Calculated properties

Task: estimate the PET-OMat-S (machine-learned potential) result for rhombohedral TiNb3Ru8Al4 in R-3m, rhombohedral (+2.4% biaxial (0001) strain at constant perpendicular cell length).
Answer: energy relative to the unstrained cell 24.98 meV/atom and mean in-plane stress, positive in tension 10.74 GPa